an adlayer of CO on Si-terminated HfSi(210) (axes b < c < a), 1.07 nm² cell | RPBE//rev-vdW-DF2 (remark: not checked against measurements) | integral adsorption energy per adsorbate at 0.9 nm⁻² (negative if bound): -0.82 eV | integral adsorption energy per adsorbate at 3.7 nm⁻² (negative if bound): -0.77 eV | integral adsorption energy per adsorbate at 5.6 nm⁻² (negative if bound): -0.91 eV | integral adsorption energy per adsorbate at 7.5 nm⁻² (negative if bound): -0.86 eV | integral adsorption energy per adsorbate at 9.4 nm⁻² (negative if bound): -0.69 eV | integral adsorption energy per adsorbate at 11.2 nm⁻² (negative if bound): -0.51 eV
CH adlayer on the Si-terminated Mo$_{5}$Si$_{3}$ (110) facet, slab area 1.01 × 10⁻¹⁴ cm² per cell | rev-vdW-DF2 | work function Φ at 1.0 nm⁻²: 4.83 eV | mean Bader charge per adsorbate at 1.0 per nm²: -1.18 e | work function Φ at 4.0 nm⁻²: 4.45 eV | mean Bader charge per adsorbate at 4.0 per nm²: -1.41 e | work function Φ at 6.0 nm⁻²: 4.28 eV | mean Bader charge per adsorbate at 6.0 per nm²: -1.41 e
gas-phase ion-pair dissociation e⁻ + MoO$_{2}$Br → MoOBr⁺ + O⁻ + e⁻ | r²SCAN-D4//ωB97X-D3(BJ) (remark: not checked against measurements) | thermochemical threshold at 0 K: 13.21 eV
TiAlN2 [I41/amd], Au migration by the vacancy mechanism, an ordered alloy, on N's site, paired with a vacancy of N | r2SCAN | Bader charge of Au in the lowest-energy configuration: -1.94 e | μ(Au) in the lowest-energy state: 0.01 Bohr magnetons | relaxation volume in the lowest-energy state: 18.5 Å3 | shortest Au–Al interatomic distance in the most stable configuration: 2.23 Å | shortest Au–Ti interatomic distance in the most stable configuration: 2.38 Å | shortest Au–N interatomic distance in the most stable configuration: 2.82 Å